Computed values

Formula & Symmetry & System & Theory & Mean phonon thermal conductivity κph for 50 nm grains at 300 K from the Boltzmann transport equation with r2SCAN force constants and an altered mass for one atomic species [W m⁻¹ K⁻¹] \\
\hline
monoclinic ordered ZnGeAs₀.₅P₁.₅ & C2 & temperature: 300, grain: 50, mass of: As, mass: 31.0 & Boltzmann equation in r2SCAN+rVV10, with As's mass set to 31 & 7.54 \\
RuSn & P213 & temperature: 300, grain: 50, mass of: Sn, mass: 72.6 & Boltzmann equation in r2SCAN, with Sn's mass set to 72.6 & 3.37 \\
orthorhombic KSi₃As₃ & Pbam & temperature: 300, grain: 50, mass of: K, mass: 4.0 & Boltzmann equation in r2SCAN, with K's mass set to 4 & 3.44 \\
trirutile MgSb₂O₆ & - & temperature: 300, grain: 50, mass of: Sb, mass: 209.0 & Boltzmann equation in r2SCAN, with Sb's mass set to 209 & 9.30 \\